C12H9BNF5 [#1] / G₀W₀@r²SCAN / calculated excess of the least direct gap over the band gap by G0W0, before the exciton 0.00 eV
NbMo2Tc3 [#164], (10-11)-oriented surface / r²SCAN+rVV10 / work function 4.31 eV
Cs2Nd2(SeO3)(TeO3)I4 [#6] / HSE06 / formation energy -1.86 eV per atom
YFeO3 [R3c] / HSE06, on the structure from r²SCAN+U, of the electrons alone, at long wavelengths / birefringence 0.071 / refractive index 2.204; vs experiment: YFeO3 (Pnma): size of the birefringence = 0.034 (single crystal, n_a - n_b, light along c, wavelengths 1100-1800 nm; later compensator data somewhat smaller, polarization rotation spectrum)
BaCu2TiTe4 [P3121] / r²SCAN / bulk modulus 40 GPa
V2MoGe2 [P4/mbm] / r²SCAN / calculated band gap 0.00 eV
PbHfO4 [#65] / DD-r²SCANH with spin-orbit coupling / excess of the least direct gap over the band gap by DD-r2SCANH 0.00 eV
Sr6YFe(BO3)6 [#148] / r²SCAN+U / free path beyond which half of the heat is carried at 300 K by the Boltzmann equation in r2SCAN+U 18.4 nm / share of the heat-carrying phonons' scattering that is by four-phonon collisions at 300 K by the Boltzmann equation in r2SCAN+U 8.9 %